Computed values

Q: What does HSE06 give for MgCd3S3Se [Cm]?
A: The unit-cell edge length a is 13.85 angstrom, the cell length b is 4.170 angstrom, the c is 7.207 angstrom, the ρ_calc is 4.350 g/cm^3, the average nearest-neighbor distance is 2.520 angstrom and the ∠(a, c) of the conventional cell is 100.1 degrees.